DFT results

HSE06 (relaxed in HSE06) predicts that interstitial H in amorphous In-Ga-Zn-O with an In:Ga:Zn atomic ratio of 1:1:2 (remark: a learned potential made the glass; not checked against measurements; the RPA puts such levels lower in energy; some of its traps are shallow in r2SCAN, and may ionise in a larger cell) has a standard deviation over samples of the +1/-1 occupancy level, each charge at its most stable site of 0.20 eV.
r2SCAN meta-GGA predicts that H segregant at the Ta-terminated Cu(111)/WC-type TaN(0001) coincidence interface (one solute atom per 0.66 nm², with TaN strained -0.6% and -0.6% to fit a 4:3 surface-cell match at 30° rotation) (remark: this method missed its lab check; an idealized interface, with no sites tried inside the TaN; the host has moments that may be an artifact; the conductor would break within itself first) has a Rice-Wang change in work of separation per solute atom, solute on the TaN fracture surface (negative if embrittling) of -1.26 eV and a ΔW_sep (solute on the TaN fracture surface) of -0.30 J/m^2.
rev-vdW-DF2 gives the adsorbed Ta(NH₂)(HI)I₂ species on the N-terminated (101̄1) facet of ε-phase TaN (remark: some starts fell apart, so it may be short-lived) a tantalum–nitrogen bond length in the adsorbate of 2.14 Å and a largest N-H bond length inside the adsorbate of 1.03 Å.
rev-vdW-DF2 predicts that the reaction CH2N* → HCN* + H* on Al/Ni-terminated NiAl(110) (remark: this method missed its lab check) has an activation barrier relative to the adsorbed reactant of 1.26 eV.
scalar-relativistic Hartree-Fock predicts that an isolated pair of neutral Cr and Ge atoms (lowest electronic state found, relative to the separate atoms) (remark: not checked against measurements) has an interatomic potential at 0.25 Å of 8216.9 eV, an interatomic potential at 0.3 Å of 5338.1 eV, an interatomic potential at 0.35 Å of 3671.5 eV, an interatomic potential at 0.4 Å of 2563.3 eV, an interatomic potential at 0.45 Å of 1769.4 eV and an interatomic potential at 0.5 Å of 1253.2 eV.
DFT-LDA gives ML SnS (SnS structure) (-2% uniaxial armchair strain, no in-plane Poisson relaxation, optimization started from the polar phase) (remark: not checked against measurements; it has no polar well) a lattice parameter (armchair) of 3.947 Å, a lattice parameter in the zigzag direction of 4.001 Å, a vertical distance between the topmost and bottommost atoms of 2.96 Å, a polar displacement of the metal atoms along the armchair direction of -0.002 Å, an armchair 2D stress σac (positive = tensile) of -0.53 N/m and a σ_2D along the zigzag direction (tensile > 0) of -0.19 N/m.
RPBE//r2SCAN+rVV10 predicts that the reaction Ge2H6(g) → Ge2H5* + H* (dissociative adsorption) at two neighbouring rebonded atoms at a step's foot (bare Si and bare Si) on clean stepped Si(001)-2×1 with rebonded SB steps (lateral cell area of 4.73 nm²) (remark: r2SCAN+rVV10 missed its lab check on barriers; a structure isn't fully relaxed; its electronic state is in doubt; the steps were kept buckled, though a level form with spins is lower in some methods) has a reverse activation energy of 2.08 eV.
harmonic transition-state theory on rev-vdW-DF2 gives the reaction NH2* + O* → NH* + OH* on Al-terminated Al3Ta(110) (remark: this method missed its lab check on barriers) a log10 of the forward rate coefficient in s⁻¹ per surface site at 200 °C, for unit coverages of the reactants of 2.9, a log10 of the forward rate coefficient in s⁻¹ per surface site at 300 °C, for unit coverages of the reactants of 4.6, a log10 of the forward rate coefficient in s⁻¹ per surface site at 400 °C, for unit coverages of the reactants of 5.8 and a 300 °C reverse rate constant per site at unit coverages, log10(k/s⁻¹) of 7.7.
rev-vdW-DF2//r2SCAN+rVV10 predicts that the reaction Ru(EtCp)2 → C14H17Ru* + H* (dissociative adsorption) on Ir(111), with a quarter layer of O in fcc hollows (2×2) (lateral cell area of 1.02 nm²) (remark: r2SCAN+rVV10 missed its lab check on barriers; a higher saddle may lie on the way) has an activation energy from the adsorbed state of 1.02 eV, an ETS relative to separated reactants of -0.37 eV, a reverse activation energy of 0.27 eV and an overall activation energy, largest rise from any state to a later one of 1.02 eV.
HSE06 on r2SCAN geometries gives an O atom (neighbours Ga at 1.88 Å (which has 5 O), Ga at 2.06 Å (5 O), Zn at 2.16 Å (5 O), In at 2.16 Å (5 O); 3.84 Å from the defect) at interstitial H (charge -1; as H on metal; nearest metals In at 1.8 Å, In at 2.2 Å, Ga at 2.9 Å, In at 3.0 Å and Zn at 3.7 Å) in amorphous phase of In-Ga-Zn-O with 3:1:1 cation stoichiometry (remark: such values missed their lab check; a learned potential made the glass; usually not the lowest form at this charge; includes a lasting rearrangement of the glass) a ¹⁷O NMR quadrupolar coupling parameter C_Q of 2.67 MHz and a η (EFG) of 0.85.
r2SCAN+rVV10//rev-vdW-DF2 gives adsorbed RuCl₂(CO)₃ + adsorbed H → adsorbed RuCl(CO)₃ + adsorbed HCl on Al-terminated RuAl(100) (remark: the same calculation in rev-vdW-DF2 missed its lab check; only an estimate, as no saddle converged) an Ea relative to separately adsorbed reactants of 1.88 eV.
ωB97M-V/C-PCM//B3LYP-D4 gives aqueous Si-Ge scission with HF as the etching species (SiH(OH)₂-GeH₃ cluster for SiGe) (microsolvated by 3 extra waters, 1 mol/L etchant, associative route) (remark: this method missed its lab check; the change with temperature is unreliable; ωB97M-V's barriers for Ge and SiGe are far above those from measured etch rates) a log10 k (Eyring, per bond, k in s⁻¹, 80 °C, 1 M etchant) of 1.5.